{"formula": "fluorite-type PtIn2", "case": "+4.5% [110]/[001] shear strain", "xc": "HSEsol", "lowest optical phonon at the zone centre (negative if imaginary) [cm⁻¹]": 136.5}
{"formula": "Ba6S5Te", "sg": "C2/m", "xc": "rev-vdW-DF2", "volume [Å³/atom]": 35.0}
{"formula": "chalcopyrite CuAlS2", "sg": "I-42d", "case": "+1.5% biaxial strain in the (110) plane", "xc": "GGA-PBEsol", "calculated smallest direct gap [eV]": 1.628, "experiment": "unstrained CuAlS2 (chalcopyrite, I-42d): band gap = 3.5 eV"}
{"formula": "In3Ga2Sb5", "sg": "I-4m2", "xc": "r2SCANh", "calculated band gap [eV]": 0.42}